First-principles data

Task: estimate the PBEsol on HSE06 geometries result for S on N's site next to Zr on Al's site in wurtzite AlN (P63mc) (charge -1, spin 1/2, about C1 symmetry, nucleus: Al with 4 N at 1.82 to 1.91 Å, 3.12 Å from the atom with the most spin) (remark: the ground state is unsure).
Answer: quadrupole coupling eQVzz/h of ²⁷Al -5.12 MHz and net spin on the atom (in its Voronoi cell) 0.007 electrons